First-principles data

| Compound | Symmetry | System | Theory | Remark | Result |
|---|---|---|---|---|---|
| SnSiO4 | C2, no. 5 | +2% uniaxial strain parallel to [001] | PBEsol | doubtful | hole mass (harmonic mean over directions) 6.065 m_e |
| sodium lanthanum ruthenium oxide (NaLaRu2O6) | P4/mmm, no. 123 | - | MS2 | - | magnetic moment 0.36 μB per atom |
| Ba2ZrHfO6 | P4/mmm | - | r2SCAN+rVV10 | - | computed band gap 3.73 eV |
| magnesium cadmium zinc oxide (Mg2CdZnO4) | P3m1, no. 156 | P3m1 site ordering, fraction of unlike pairs = 40% | PBEsol | - | volume 12.9 Å³ per atom |